First-principles data

formula	case	functional	remark	result
methylated amorphous SiO2 (a model of SiOCH), with 2.8 Si-CH3 and 1.4 OH per nm²	reaction O-H* + SiH3(NSi2H6) → O-SiH3* + disilazane, 1.45 nm² cell, gas at 10 Pa	transition-state theory on HSE06-D3(BJ)//r²SCAN+rVV10	r2SCAN+rVV10 missed its lab check on sticking probabilities; one patch of a glass that a learned potential made; the slab may have a lower form	lg(r_net / s⁻¹) per site, competing pathways excluded, T = 150 °C -5.2; lg(r_net / s⁻¹) per site, competing pathways excluded, T = 250 °C -4.4; lg(r_net / s⁻¹) per site, competing pathways excluded, T = 350 °C -3.9; lg(r_net / s⁻¹) per site, competing pathways excluded, T = 450 °C -3.5
NH2/NH-terminated amorphous Si3N4 (4.3 NH2/nm², 4.3 NH/nm²)	reaction Mo(CO)6 → MoC6O6(NH2)* (in which the surface's Si-N bond parts, with what it took from the surface in brackets) at a full inhibitor layer of 1,2,4-triazole (bound by triazole + NH2* → C2H2N3* + NH3; 3.4 per nm²), less one molecule per cell,, 1.16 nm² surface unit cell, gas-phase pressure of 10 Pa	transition-state theory on ωB97M-V//r²SCAN+rVV10	not checked against measurements; its edge-sharing tetrahedra may be unusually reactive; one patch of a glass that a learned potential made; the slab has a lower form; with estimated vibrations	lg(r_net / s⁻¹) per site, competing pathways excluded, T = 150 °C -18.5; lg(r_net / s⁻¹) per site, competing pathways excluded, T = 250 °C -15.0; lg(r_net / s⁻¹) per site, competing pathways excluded, T = 350 °C -12.7
clean Ru(0001)	reaction [C4H7O2]* + HfCp(NMe2)3 → NMe2* + [C4H7O2]Hf(C5H5)(NMe2)2* (HfCp(NMe2)3 = (cyclopentadienyl)tris(dimethylamido)hafnium) at a full inhibitor layer of butanoic acid (bound by nPrCOOH → C4H7O2* + ½ H2; 6.3 per nm²), 1.57 nm² surface unit cell, gas-phase pressure of 10 Pa	transition-state theory on optB88-vdW//r²SCAN+rVV10	not checked against measurements; a surface atom is drawn up, over an unknown barrier; from a constrained structure, not a true saddle; its electronic state is in doubt; the final products' energy is unknown; with estimated vibrations	lg(r_net / s⁻¹) per site, competing pathways excluded, T = 150 °C -140.1; lg(r_net / s⁻¹) per site, competing pathways excluded, T = 250 °C -114.7; lg(r_net / s⁻¹) per site, competing pathways excluded, T = 350 °C -97.4
amorphous Al2O3 surface with an OH density of 7.2 nm⁻²	reaction O-H* + Ru(EtCp)2 → O-Ru(EtCp)* + EtCpH (Ru(EtCp)2 = bis(ethylcyclopentadienyl)ruthenium) at a full inhibitor layer of butylphosphonic acid (bound by BuPO3H2 + OH* → PC4H10O3* + H2O; 5.4 per nm²), 1.11 nm² surface unit cell, gas-phase pressure of 10 Pa	transition-state theory on HSE06-D3(BJ)//r²SCAN+rVV10	not checked against measurements; from a constrained structure, not a true saddle; one patch of a glass that a learned potential made; the final products' energy is unknown; the reference layer relaxed to a lower form; the slab has a lower form; with estimated vibrations	lg(r_net / s⁻¹) per site, competing pathways excluded, T = 150 °C -147.6; lg(r_net / s⁻¹) per site, competing pathways excluded, T = 250 °C -119.9; lg(r_net / s⁻¹) per site, competing pathways excluded, T = 350 °C -101.0